clean Cu(111), C atom (bonded to N and 3 C; one of 2 alike) of intact adsorbed W(NtBu)2(NMe2)2, adsorption density 0.67 nm⁻² | r2SCAN+rVV10 | bond distance R(C–N): 1.47 Å | internuclear distance of the carbon-carbon bond: 1.53 Å | height h above the top non-H atom of the adsorbate-free slab: 3.5 Å
hexagonal BN, carbon–silicon defect pair (C_{B}–Si_{B}), q=0, site symmetry C1, expt. lattice | RPBE | shortest C–N bond length at the defect: 1.329 Å
(0001)-oriented α-Al2O3 with its surface hydroxylated to 15.3 bridging OH per nm², C atom (in a molecule with no bond to the surface; bonded to N and 3 C; one of 2 alike) of intact adsorbed Mo(NtBu)2(NMe2)2, adsorption density 0.73 nm⁻² | r2SCAN+rVV10 | bond distance R(C–N): 1.44 Å | d_min(C–C): 1.53 Å | C-C bond length (max): 1.54 Å | height h above the top non-H atom of the adsorbate-free slab: 3.9 Å
amorphous SiO2 bearing 4.1 OH groups per square nanometer, C atom (in a molecule with no bond to the surface; bonded to N and 3 C) of intact adsorbed tBuNH2, adsorption density 0.69 nm⁻² | r2SCAN+rVV10 (remark: one small patch, and a learned potential made the glass; the surface is metastable, as it has a lower form; at best metastable, as a reacted form is lower) | bond distance R(C–N): 1.49 Å | d_min(C–C): 1.52 Å | C-C bond length (max): 1.53 Å | height h above the top non-H atom of the adsorbate-free slab: 0.2 Å